First-principles data

We ran r²SCAN+rVV10 on one CO2 molecule in SiO2 in a low-density amorphous state (at the TS, bottleneck of one cell, ring = 9 Si + 9 O, d(bottleneck center–nearest atom) = 2.83 Å in the unperturbed host, guest–host d_min = 2.89 Å for C···O) (remark: the glass is a bond-switching model) and found that its harmonic wavenumber of the guest with the glass held still (7th highest mode) is 90 cm-1 and its harmonic wavenumber of the guest with the glass held still (8th highest mode) is 90 cm-1.